DFT results

compound & symmetry & method & maximum local magnetic moment [μB] & saturation magnetic polarisation J$_s$ [T] & energetic preference for ferromagnetism over the lowest-lying alternative ordering [meV per magnetic atom] \\
\hline
SrMn$_2$P$_2$ & #62 & r2SCAN+rVV10 & 3.78 & 0.00 & -419 \\